Relaxed structures from a DFT study of Ni on Ga's site at the Ga core of the 30° Shockley partial in GaAs (F-43m)

They can include metastable forms and reference structures, such as a clean host or a free molecule. Learned potentials proposed many of the starting structures, and made any amorphous part.

The defect in the dipole's cell (As288Ga287Ni, charge -1), relaxed in r2SCAN:
576
Lattice="21.4436 -19.6645 0.9696 20.3312 19.6645 -0.8532 0 0 16.0337" pbc="T T T"
As 12.493 9.406 -0.36
Ga 28.727 10.223 -0.285
As 17.199 6.134 -0.18
Ga 26.47 6.929 -0.188
As 19.49 9.396 -0.166
As 26.431 9.383 -0.205
Ga 14.829 10.219 -0.238
Ga 21.807 10.207 -0.157
As 14.849 12.677 -0.219
Ga 24.113 13.476 -0.155
As 21.925 2.85 -0.057
Ga 17.267 3.684 -0.111
Ga 24.235 3.664 -0.074
As 24.16 6.118 -0.14
Ga 19.521 6.943 -0.146
As 21.803 12.662 -0.13
Ga 17.179 13.494 -0.144
As 17.239 15.949 -0.065
As 24.134 15.931 -0.085
Ga 19.57 16.777 -0.035
As 12.971 -0.454 0.143
As 19.734 -0.414 0.074
As 26.822 -0.403 0.1
Ga 15.218 0.415 0.057
Ga 22.04 0.397 0.063
Ga 29.193 0.42 0.093
Ga 12.988 -2.916 0.287
Ga 26.884 -2.857 0.265
As 29.291 -6.943 0.407
As 31.646 -3.592 0.417
Ga 10.729 -6.303 0.468
Ga 31.616 -6.061 0.497
As 10.757 -3.893 0.473
As 8.392 -7.006 0.593
Ga 6.097 -2.901 0.714
Ga 34.014 -2.771 0.784
As 6.135 -0.427 0.853
Ga 3.894 0.441 0.957
As 41.209 -0.425 1.085
As 33.991 -0.34 1.073
Ga 38.912 0.405 1.139
As 4.216 2.883 1.195
Ga 6.577 3.686 1.262
As 6.634 6.142 1.367
Ga 34.476 3.798 1.501
As 34.544 6.232 1.533
Ga 8.98 6.93 1.557
Ga 11.327 10.257 1.617
As 11.429 2.81 1.683
As 13.691 6.131 1.723
Ga 29.921 6.996 1.677
As 29.893 9.438 1.695
As 9.58 -0.619 1.761
As 32.275 2.879 1.799
Ga 13.746 3.676 1.801
As 27.634 6.127 1.805
Ga 16.02 6.948 1.808
As 16.001 9.404 1.781
As 22.965 9.387 1.844
Ga 18.326 10.216 1.835
Ga 25.275 10.198 1.807
As 25.263 12.651 1.831
As 18.44 2.858 1.917
As 25.398 2.85 1.932
Ga 20.755 3.67 1.932
Ga 27.703 3.666 1.879
As 20.686 6.123 1.868
Ga 23.001 6.933 1.862
As 18.336 12.672 1.863
Ga 20.656 13.488 1.885
Ga 23.019 16.773 1.948
Ga 25.542 0.395 2.036
As 20.704 15.943 1.961
As 16.283 -0.413 2.118
As 23.234 -0.42 2.063
Ga 11.765 0.397 2.075
Ga 18.584 0.409 2.078
As 18.73 -16.792 2.189
Ga 21.036 -15.96 2.162
As 21.104 -13.504 2.244
As 21.05 -3.681 2.196
Ga 16.412 -2.866 2.219
Ga 23.365 -2.87 2.202
As 30.311 -0.377 2.218
Ga 23.421 -12.686 2.256
Ga 16.511 -12.648 2.305
As 16.512 -10.201 2.332
As 23.447 -10.23 2.288
Ga 18.817 -9.394 2.288
Ga 25.771 -9.416 2.333
As 25.767 -6.961 2.312
As 18.794 -6.943 2.274
Ga 21.106 -6.133 2.259
As 14.118 -3.7 2.306
As 28.069 -3.682 2.301
Ni 32.316 0.641 2.321
Ga 14.157 -6.154 2.35
Ga 28.093 -6.134 2.384
Ga 9.555 -3.008 2.404
Ga 30.4 -2.809 2.367
As 30.448 -10.261 2.486
Ga 11.877 -9.437 2.465
As 11.862 -6.993 2.493
As 32.786 -6.937 2.536
Ga 7.234 -6.202 2.613
Ga 35.123 -6.131 2.736
As 7.25 -3.756 2.664
Ga 7.489 0.415 2.741
As 35.166 -3.675 2.794
Ga 37.511 -2.865 2.905
As 2.823 -0.426 2.966
Ga 0.535 0.417 3.019
As 37.66 -0.402 3.078
Ga 35.325 0.42 3.063
As 7.795 2.827 3.255
As 35.623 2.88 3.432
Ga 10.17 3.588 3.608
As 10.164 6.072 3.595
Ga 33.378 7.004 3.556
As 12.494 9.406 3.65
Ga 31.093 3.872 3.67
As 31.049 6.286 3.693
Ga 12.494 6.933 3.701
Ga 28.741 10.222 3.721
As 14.932 2.855 3.849
As 17.194 6.126 3.829
Ga 26.475 6.943 3.81
As 19.492 9.394 3.842
As 26.436 9.396 3.801
Ga 14.825 10.23 3.77
As 14.838 12.693 3.786
As 21.926 2.852 3.947
As 28.853 2.856 3.873
Ga 17.26 3.672 3.901
Ga 24.232 3.665 3.926
As 24.167 6.121 3.865
Ga 19.518 6.939 3.864
Ga 21.811 10.208 3.851
As 21.816 12.666 3.876
Ga 17.169 13.502 3.863
Ga 24.13 13.485 3.853
As 24.179 15.945 3.92
As 17.217 15.96 3.938
Ga 28.888 0.363 4.041
Ga 19.546 16.78 3.972
As 19.775 -0.416 4.073
As 26.608 -0.435 4.094
Ga 15.062 0.411 4.091
Ga 22.073 0.401 4.058
As 22.18 -16.785 4.16
Ga 17.579 -15.96 4.211
Ga 24.506 -15.955 4.176
As 17.581 -3.686 4.22
As 24.531 -3.698 4.231
Ga 19.884 -2.868 4.191
As 12.736 -0.433 4.198
As 17.641 -13.499 4.29
As 24.58 -13.501 4.264
Ga 19.947 -12.681 4.257
Ga 26.911 -12.688 4.33
As 19.965 -10.224 4.289
Ga 15.351 -9.404 4.348
Ga 22.28 -9.411 4.289
As 15.329 -6.956 4.34
As 22.264 -6.958 4.274
Ga 17.633 -6.137 4.28
Ga 24.585 -6.149 4.3
Ga 12.941 -2.882 4.299
Ga 26.852 -2.878 4.263
As 13.05 -10.226 4.438
As 26.946 -10.229 4.352
As 29.292 -6.944 4.415
As 31.646 -3.62 4.422
Ga 29.28 -9.412 4.462
Ga 10.671 -6.14 4.485
Ga 31.624 -6.086 4.513
As 10.637 -3.659 4.497
As 8.385 -6.993 4.602
Ga 6.167 -2.903 4.716
Ga 32.066 0.705 4.677
Ga 34.001 -2.825 4.794
As 6.411 -0.439 4.811
Ga 4.082 0.414 4.928
As 34.227 -0.383 5.11
As 41.101 -0.418 5.093
Ga 38.792 0.416 5.13
As 4.246 2.871 5.193
Ga 6.594 3.676 5.256
As 6.645 6.136 5.363
Ga 34.49 3.748 5.451
As 34.526 6.194 5.535
As 32.199 2.984 5.63
Ga 8.986 6.929 5.559
Ga 11.33 10.252 5.629
As 11.389 2.787 5.715
As 13.681 6.114 5.737
Ga 29.905 7.013 5.723
As 29.889 9.45 5.724
Ga 13.728 3.651 5.819
Ga 27.679 3.681 5.845
As 27.621 6.139 5.815
Ga 16.014 6.939 5.815
As 15.998 9.398 5.784
Ga 18.325 10.213 5.839
Ga 25.275 10.193 5.817
As 25.259 12.644 5.846
As 18.446 2.857 5.924
As 25.381 2.852 5.942
Ga 20.759 3.669 5.94
As 20.689 6.121 5.875
Ga 23.003 6.931 5.867
As 22.965 9.384 5.852
As 18.337 12.671 5.861
Ga 20.659 13.488 5.885
Ga 23.026 16.78 5.938
As 30.215 -0.35 6.014
As 20.709 15.946 5.952
As 16.308 -0.419 6.066
As 23.19 -0.426 6.099
Ga 18.602 0.408 6.051
Ga 25.479 0.397 6.083
As 18.708 -16.789 6.201
Ga 21.022 -15.96 6.174
As 21.041 -3.688 6.212
Ga 16.414 -2.871 6.213
Ga 23.354 -2.876 6.216
As 21.097 -13.503 6.253
Ga 16.495 -12.668 6.307
Ga 23.415 -12.68 6.267
As 16.501 -10.216 6.344
As 23.447 -10.224 6.297
Ga 18.808 -9.405 6.299
Ga 25.773 -9.41 6.344
As 18.786 -6.952 6.288
As 25.772 -6.953 6.32
Ga 14.161 -6.158 6.346
Ga 21.098 -6.141 6.272
As 14.12 -3.705 6.285
As 28.071 -3.667 6.303
Ga 30.396 -2.784 6.332
Ga 11.63 0.386 6.273
Ga 11.876 -9.438 6.443
As 11.864 -6.997 6.437
Ga 28.101 -6.125 6.391
As 30.45 -10.262 6.492
As 32.789 -6.942 6.553
Ga 7.229 -6.215 6.633
Ga 9.524 -3.007 6.623
As 7.226 -3.774 6.71
Ga 35.122 -6.125 6.752
As 35.154 -3.661 6.829
Ga 37.505 -2.866 6.922
As 2.849 -0.416 6.895
Ga 7.35 0.434 6.94
Ga 0.55 0.419 6.957
As 37.625 -0.402 7.134
Ga 35.302 0.459 7.219
As 9.517 -0.614 7.252
As 7.758 2.853 7.283
As 35.575 2.907 7.454
Ga 10.149 3.605 7.63
As 10.156 6.082 7.606
Ga 33.369 6.991 7.563
Ga 31.082 3.718 7.685
As 31.069 6.177 7.688
Ga 12.492 6.933 7.711
As 12.496 9.404 7.659
Ga 28.725 10.225 7.74
As 17.203 6.132 7.835
Ga 26.465 6.932 7.828
As 19.492 9.395 7.849
As 26.429 9.386 7.815
Ga 14.829 10.223 7.774
As 14.85 12.685 7.787
As 14.955 2.853 7.857
As 28.809 2.884 7.868
Ga 17.271 3.681 7.907
Ga 24.23 3.665 7.942
As 24.158 6.119 7.879
Ga 19.524 6.941 7.871
Ga 21.81 10.205 7.859
As 21.805 12.661 7.884
Ga 17.181 13.496 7.865
Ga 24.115 13.475 7.862
As 24.135 15.93 7.929
As 17.24 15.952 7.935
Ga 28.989 0.44 7.97
As 21.922 2.849 7.962
Ga 19.57 16.78 7.973
As 19.728 -0.416 8.096
As 26.693 -0.415 8.072
Ga 15.222 0.415 8.077
Ga 22.031 0.397 8.087
As 22.187 -16.787 8.156
Ga 17.559 -15.963 8.222
Ga 24.515 -15.958 8.172
As 17.563 -3.684 8.232
As 24.541 -3.688 8.238
Ga 19.869 -2.868 8.203
As 12.973 -0.454 8.162
As 17.63 -13.503 8.299
As 24.584 -13.503 8.263
Ga 19.94 -12.686 8.266
Ga 26.918 -12.697 8.331
As 19.965 -10.228 8.298
Ga 22.28 -9.411 8.298
As 22.27 -6.956 8.282
Ga 17.618 -6.139 8.291
Ga 24.591 -6.143 8.308
Ga 12.989 -2.915 8.306
Ga 26.863 -2.864 8.27
As 13.027 -10.22 8.446
As 26.949 -10.234 8.358
Ga 15.335 -9.412 8.357
As 15.311 -6.958 8.351
As 29.292 -6.941 8.424
As 31.635 -3.59 8.421
Ga 29.283 -9.413 8.469
Ga 10.73 -6.303 8.488
Ga 31.621 -6.069 8.516
As 10.758 -3.893 8.493
As 8.392 -7.005 8.616
Ga 6.097 -2.903 8.73
Ga 33.993 -2.801 8.845
As 6.133 -0.428 8.865
Ga 3.892 0.441 8.964
As 41.19 -0.419 9.079
Ga 38.888 0.413 9.115
As 34.135 -0.357 9.238
As 4.217 2.883 9.21
Ga 6.578 3.686 9.278
As 6.635 6.143 9.383
Ga 34.482 3.744 9.511
As 34.523 6.189 9.548
Ga 8.981 6.93 9.574
Ga 11.329 10.254 9.635
As 11.43 2.81 9.7
As 32.185 2.993 9.708
As 13.693 6.129 9.741
Ga 29.916 6.987 9.705
As 29.894 9.43 9.719
As 9.579 -0.619 9.778
Ga 13.747 3.675 9.818
As 27.628 6.129 9.827
Ga 16.022 6.946 9.821
As 16.003 9.401 9.79
Ga 18.328 10.216 9.848
Ga 25.276 10.197 9.829
As 18.444 2.857 9.939
Ga 27.692 3.672 9.902
As 20.688 6.122 9.888
Ga 23.003 6.931 9.885
As 22.965 9.386 9.863
As 18.338 12.672 9.873
As 25.262 12.65 9.851
Ga 20.657 13.488 9.897
As 30.035 -0.413 10.025
As 25.393 2.85 9.955
Ga 20.76 3.669 9.956
As 20.705 15.945 9.97
Ga 23.02 16.774 9.96
As 16.287 -0.413 10.139
As 23.228 -0.422 10.092
Ga 11.764 0.397 10.093
Ga 18.589 0.409 10.104
Ga 25.531 0.397 10.07
As 18.716 -16.79 10.199
Ga 21.029 -15.962 10.173
As 21.046 -3.686 10.215
Ga 16.413 -2.867 10.238
Ga 23.361 -2.874 10.223
As 21.1 -13.505 10.258
Ga 16.494 -12.672 10.321
Ga 23.42 -12.687 10.272
As 16.5 -10.22 10.348
As 23.447 -10.23 10.304
Ga 18.808 -9.407 10.305
As 18.789 -6.953 10.291
As 25.767 -6.96 10.328
Ga 21.101 -6.139 10.277
As 14.119 -3.702 10.325
As 28.054 -3.683 10.316
Ga 25.772 -9.416 10.35
Ga 14.156 -6.157 10.369
Ga 28.094 -6.137 10.402
Ga 9.553 -3.008 10.422
Ga 30.378 -2.826 10.358
Ga 32.171 0.649 10.408
As 30.449 -10.26 10.503
Ga 11.878 -9.444 10.485
As 11.862 -6.998 10.513
As 32.792 -6.937 10.553
Ga 7.234 -6.203 10.634
As 7.248 -3.756 10.683
Ga 35.135 -6.147 10.755
As 35.187 -3.692 10.824
Ga 7.485 0.414 10.756
Ga 37.541 -2.888 10.924
As 2.822 -0.425 10.971
Ga 0.533 0.42 11.018
As 37.785 -0.435 11.119
Ga 35.502 0.367 11.197
As 7.794 2.826 11.271
As 35.616 2.854 11.461
Ga 10.169 3.586 11.624
As 10.164 6.07 11.611
Ga 33.385 6.983 11.582
Ga 31.102 3.834 11.745
As 31.058 6.252 11.714
Ga 12.493 6.931 11.717
As 12.495 9.403 11.666
Ga 28.744 10.212 11.747
As 17.194 6.127 11.845
Ga 26.481 6.936 11.842
As 26.438 9.391 11.824
Ga 14.829 10.216 11.782
As 14.849 12.673 11.799
As 14.932 2.855 11.867
As 28.858 2.853 11.895
Ga 17.26 3.673 11.919
As 24.172 6.118 11.889
Ga 19.517 6.94 11.881
As 19.49 9.396 11.858
Ga 21.809 10.21 11.868
As 21.814 12.668 11.893
Ga 17.178 13.488 11.88
Ga 24.128 13.486 11.87
As 24.175 15.947 11.936
As 21.936 2.852 11.973
Ga 24.246 3.661 11.96
As 17.234 15.942 11.96
Ga 19.559 16.774 11.989
As 19.788 -0.415 12.1
As 26.651 -0.426 12.119
Ga 15.06 0.411 12.109
Ga 22.093 0.401 12.097
Ga 28.942 0.373 12.075
As 22.176 -16.784 12.171
Ga 17.573 -15.966 12.229
Ga 24.505 -15.954 12.189
As 17.582 -3.687 12.238
As 24.538 -3.692 12.25
Ga 19.886 -2.867 12.211
As 12.734 -0.434 12.216
As 17.637 -13.505 12.307
As 24.581 -13.499 12.279
Ga 19.945 -12.685 12.273
Ga 26.913 -12.686 12.346
As 19.964 -10.227 12.306
Ga 22.28 -9.411 12.306
As 22.267 -6.956 12.29
Ga 17.633 -6.14 12.298
Ga 24.588 -6.145 12.318
Ga 12.94 -2.883 12.316
Ga 26.861 -2.872 12.292
As 26.949 -10.225 12.368
Ga 15.349 -9.412 12.366
As 15.329 -6.962 12.357
As 29.3 -6.936 12.431
As 31.661 -3.587 12.43
As 13.051 -10.243 12.456
Ga 29.284 -9.407 12.479
Ga 10.67 -6.141 12.502
Ga 31.632 -6.066 12.522
As 10.636 -3.66 12.514
As 8.385 -6.999 12.623
Ga 6.163 -2.901 12.733
Ga 34.051 -2.848 12.84
As 6.406 -0.437 12.827
Ga 4.075 0.416 12.942
Ga 32.285 0.635 12.897
As 41.155 -0.426 13.116
As 34.423 -0.44 13.239
Ga 38.87 0.416 13.176
As 4.243 2.872 13.208
Ga 6.591 3.675 13.271
As 6.644 6.136 13.379
Ga 34.524 3.736 13.507
As 34.539 6.185 13.563
Ga 8.984 6.929 13.574
Ga 11.327 10.257 13.642
As 11.387 2.786 13.731
As 32.246 2.958 13.694
As 29.898 9.425 13.743
Ga 13.726 3.652 13.835
As 13.679 6.114 13.753
As 27.636 6.121 13.842
Ga 16.012 6.938 13.832
Ga 29.927 6.978 13.761
As 15.997 9.396 13.803
Ga 25.273 10.194 13.836
As 18.446 2.858 13.941
Ga 27.719 3.659 13.904
As 20.688 6.123 13.892
Ga 23.002 6.932 13.887
As 22.963 9.385 13.869
Ga 18.324 10.211 13.859
As 25.256 12.646 13.863
As 18.338 12.667 13.884
Ga 20.658 13.487 13.904
As 30.292 -0.351 14.041
As 25.412 2.847 13.975
Ga 20.76 3.67 13.959
As 20.71 15.944 13.976
Ga 23.026 16.78 13.958
As 16.308 -0.419 14.082
As 23.246 -0.418 14.132
Ga 18.601 0.409 14.069
Ga 25.561 0.394 14.14
As 18.714 -16.785 14.219
Ga 21.026 -15.957 14.188
As 21.05 -3.682 14.23
Ga 16.413 -2.871 14.229
Ga 23.365 -2.87 14.238
As 21.101 -13.5 14.269
Ga 16.503 -12.668 14.331
Ga 23.418 -12.677 14.282
As 23.45 -10.221 14.313
Ga 18.812 -9.403 14.317
As 18.791 -6.949 14.305
As 25.778 -6.948 14.336
Ga 21.104 -6.136 14.29
As 14.12 -3.706 14.301
As 28.087 -3.66 14.323
Ga 11.626 0.386 14.289
As 16.505 -10.216 14.362
Ga 25.776 -9.406 14.361
Ga 14.161 -6.16 14.361
Ga 28.108 -6.119 14.409
Ga 30.422 -2.791 14.37
As 30.45 -10.262 14.509
Ga 11.878 -9.442 14.457
As 11.864 -7 14.451
As 32.788 -6.936 14.566
Ga 7.227 -6.214 14.648
Ga 9.521 -3.007 14.638
As 7.223 -3.772 14.726
Ga 35.133 -6.158 14.767
As 35.184 -3.714 14.851
Ga 37.525 -2.883 14.942
As 2.86 -0.417 14.921
Ga 0.566 0.419 14.992
Ga 7.345 0.435 14.957
As 37.732 -0.425 15.17
As 9.514 -0.613 15.268
Ga 35.442 0.421 15.325
As 7.756 2.854 15.299
As 35.608 2.896 15.505
Ga 10.147 3.605 15.646
As 10.154 6.082 15.623
Ga 33.377 7.002 15.585
As 31.098 6.141 15.726
Ga 12.489 6.935 15.726
Ga 31.178 3.664 15.814
As 14.952 2.854 15.873
As 28.878 2.86 15.918
As 22.188 -16.785 16.174
Ga 17.571 -15.957 16.249
Ga 24.515 -15.958 16.189
As 17.565 -3.681 16.247
Ga 19.872 -2.865 16.218
As 17.644 -13.496 16.32
As 24.584 -13.502 16.28
Ga 19.95 -12.679 16.284
Ga 26.917 -12.697 16.348
As 19.972 -10.221 16.315
Ga 22.286 -9.405 16.315
As 22.278 -6.949 16.298
Ga 17.621 -6.135 16.307
Ga 24.6 -6.134 16.325
As 24.558 -3.679 16.255
As 26.949 -10.234 16.375
Ga 15.34 -9.407 16.375
As 15.314 -6.954 16.367
As 13.031 -10.212 16.46
Ga 29.281 -9.412 16.486
